First-principles data

* TaNbAu2 (Pmma, #51): DFT (r2SCAN) Im ε_inter at ħω = 3 eV 16, Im ε_inter at ħω = 5 eV 11